Simulation summary

an isolated Se⁰–Te⁰ atom pair (CM-frame energies, classical scattering off the repulsive wall of the lowest electronic state found) was studied in scalar-relativistic LDA (remark: not checked against measurements), where its cross section for momentum transfer at an energy of 100 eV equals 4.96 Å², its cross section for momentum transfer at an energy of 300 eV equals 3.12 Å², its cross section for momentum transfer at an energy of 1000 eV equals 1.74 Å² and its cross section for momentum transfer at an energy of 3000 eV equals 0.911 Å².
an isolated pair of neutral La and Pt atoms (lowest electronic state found, classical scattering by the repulsive part of the potential, by centre-of-mass energy) was studied in scalar-relativistic LDA (remark: not checked against measurements), where its cross section for momentum transfer at an energy of 100 eV equals 5.39 Å², its cross section for momentum transfer at an energy of 300 eV equals 3.73 Å², its cross section for momentum transfer at an energy of 1000 eV equals 2.25 Å² and its cross section for momentum transfer at an energy of 3000 eV equals 1.27 Å².
Within scalar-relativistic LDA, an isolated Hf⁰–W⁰ atom pair (CM-frame energies, classical scattering off the repulsive wall of the lowest electronic state found) (remark: not checked against measurements) is found to have a cross section for momentum transfer at an energy of 100 eV of 4.86 Å², a cross section for momentum transfer at an energy of 300 eV of 3.37 Å², a cross section for momentum transfer at an energy of 1000 eV of 2.08 Å² and a cross section for momentum transfer at an energy of 3000 eV of 1.24 Å².
an isolated Ba⁰–Pt⁰ atom pair (CM-frame energies, classical scattering off the repulsive wall of the lowest electronic state found) was studied in scalar-relativistic MP2 (remark: not checked against measurements; less sure, as one determinant describes the pair poorly), where its cross section for momentum transfer at an energy of 1000 eV equals 2.28 Å² and its cross section for momentum transfer at an energy of 3000 eV equals 1.28 Å².
an isolated Ga⁰–Pb⁰ atom pair (CM-frame energies, classical scattering off the repulsive wall of the lowest electronic state found) was studied in scalar-relativistic Hartree-Fock (remark: not checked against measurements), where its cross section for momentum transfer at an energy of 100 eV equals 4.91 Å², its cross section for momentum transfer at an energy of 300 eV equals 3.19 Å², its cross section for momentum transfer at an energy of 1000 eV equals 1.80 Å² and its cross section for momentum transfer at an energy of 3000 eV equals 0.992 Å².
Within scalar-relativistic PBE0, an isolated pair of neutral O and Cl atoms (lowest electronic state found, classical scattering by the repulsive part of the potential, by centre-of-mass energy) (remark: not checked against measurements) is found to have a cross section for momentum transfer at an energy of 100 eV of 2.01 Å², a cross section for momentum transfer at an energy of 300 eV of 1.19 Å², a cross section for momentum transfer at an energy of 1000 eV of 0.505 Å² and a cross section for momentum transfer at an energy of 3000 eV of 0.200 Å².
an isolated Be⁰–Se⁰ atom pair (CM-frame energies, classical scattering off the repulsive wall of the lowest electronic state found) was studied in scalar-relativistic LDA (remark: not checked against measurements), where its cross section for momentum transfer at an energy of 100 eV equals 2.01 Å², its cross section for momentum transfer at an energy of 300 eV equals 1.05 Å², its cross section for momentum transfer at an energy of 1000 eV equals 0.455 Å² and its cross section for momentum transfer at an energy of 3000 eV equals 0.174 Å².
Within scalar-relativistic MP2, an isolated pair of neutral Mg and Bi atoms (lowest electronic state found, classical scattering by the repulsive part of the potential, by centre-of-mass energy) (remark: not checked against measurements) is found to have a cross section for momentum transfer at an energy of 100 eV of 4.16 Å², a cross section for momentum transfer at an energy of 300 eV of 2.53 Å², a cross section for momentum transfer at an energy of 1000 eV of 1.30 Å² and a cross section for momentum transfer at an energy of 3000 eV of 0.645 Å².
an isolated pair of neutral S and Sc atoms (lowest electronic state found, classical scattering by the repulsive part of the potential, by centre-of-mass energy) was studied in scalar-relativistic LDA (remark: not checked against measurements), where its cross section for momentum transfer at an energy of 100 eV equals 3.21 Å², its cross section for momentum transfer at an energy of 300 eV equals 1.92 Å², its cross section for momentum transfer at an energy of 1000 eV equals 0.871 Å² and its cross section for momentum transfer at an energy of 3000 eV equals 0.382 Å².
Within scalar-relativistic PBE0, an isolated Cl⁰–Mo⁰ atom pair (CM-frame energies, classical scattering off the repulsive wall of the lowest electronic state found) (remark: not checked against measurements) is found to have a cross section for momentum transfer at an energy of 100 eV of 3.93 Å², a cross section for momentum transfer at an energy of 300 eV of 2.40 Å², a cross section for momentum transfer at an energy of 1000 eV of 1.22 Å² and a cross section for momentum transfer at an energy of 3000 eV of 0.587 Å².
Within scalar-relativistic r²SCAN, an isolated Mg⁰–Al⁰ atom pair (CM-frame energies, classical scattering off the repulsive wall of the lowest electronic state found) (remark: not checked against measurements) is found to have a cross section for momentum transfer at an energy of 100 eV of 2.45 Å², a cross section for momentum transfer at an energy of 300 eV of 1.36 Å², a cross section for momentum transfer at an energy of 1000 eV of 0.569 Å² and a cross section for momentum transfer at an energy of 3000 eV of 0.225 Å².
Within scalar-relativistic ωB97M-V, an isolated H⁰–Ta⁰ atom pair (CM-frame energies, classical scattering off the repulsive wall of the lowest electronic state found) (remark: not checked against measurements) is found to have a cross section for momentum transfer at an energy of 100 eV of 1.18 Å², a cross section for momentum transfer at an energy of 300 eV of 0.575 Å², a cross section for momentum transfer at an energy of 1000 eV of 0.223 Å² and a cross section for momentum transfer at an energy of 3000 eV of 0.0827 Å².
Within scalar-relativistic PBE0, an isolated Mg⁰–Sr⁰ atom pair (CM-frame energies, classical scattering off the repulsive wall of the lowest electronic state found) (remark: not checked against measurements) is found to have a cross section for momentum transfer at an energy of 100 eV of 3.80 Å², a cross section for momentum transfer at an energy of 300 eV of 2.03 Å², a cross section for momentum transfer at an energy of 1000 eV of 0.982 Å² and a cross section for momentum transfer at an energy of 3000 eV of 0.448 Å².
an isolated pair of neutral V and Ag atoms (lowest electronic state found, classical scattering by the repulsive part of the potential, by centre-of-mass energy) was studied in scalar-relativistic CCSD(T) (remark: not checked against measurements; less sure, as one determinant describes the pair poorly), where its cross section for momentum transfer at an energy of 100 eV equals 4.03 Å², its cross section for momentum transfer at an energy of 300 eV equals 2.50 Å², its cross section for momentum transfer at an energy of 1000 eV equals 1.38 Å² and its cross section for momentum transfer at an energy of 3000 eV equals 0.722 Å².
an isolated pair of neutral Xe and Au atoms (lowest electronic state found, classical scattering by the repulsive part of the potential, by centre-of-mass energy) was studied in scalar-relativistic r²SCAN (remark: not checked against measurements), where its cross section for momentum transfer at an energy of 100 eV equals 5.90 Å², its cross section for momentum transfer at an energy of 300 eV equals 3.92 Å², its cross section for momentum transfer at an energy of 1000 eV equals 2.30 Å² and its cross section for momentum transfer at an energy of 3000 eV equals 1.28 Å².
Within scalar-relativistic MP2, an isolated H⁰–Cs⁰ atom pair (CM-frame energies, classical scattering off the repulsive wall of the lowest electronic state found) (remark: not checked against measurements; less sure, as one determinant describes the pair poorly) is found to have a cross section for momentum transfer at an energy of 1000 eV of 0.222 Å² and a cross section for momentum transfer at an energy of 3000 eV of 0.0715 Å².